First-principles data

InGaZnO4 in the amorphous phase, H atom (of a hydroxyl; nearest O at 0.969 and 2.27 Å; its O has Ga at 1.94 Å (which has 5 O), Zn at 2.25 Å (5 O), In at 2.39 Å (5 O)) at an O vacancy holding two H (charge +2; as one H on metal and a hydroxyl; the missing O was bonded to 3 In and 1 Zn; nearest metals In at 2.0 Å, In at 2.3 Å, In at 2.4 Å, Zn at 2.4 Å and Zn at 3.0 Å) | HSE06 on r2SCAN geometries (remark: such values missed their lab check, which had only other elements; a learned potential made the glass) | quadrupolar coupling C_Q(²H): 0.292 MHz | electric-field-gradient (EFG) asymmetry η: 0.03